Simulation summary

According to r2SCAN0, GeSSe (Pc, no. 7) (remark: doubtful: it includes the strain energy of another functional's geometry) has an energy relative to the I212121 order of 0.328 meV/atom.
According to DFT (LDA), SiGe (Cm, no. 8) has an energy relative to the I212121 order of 2.478 meV/atom.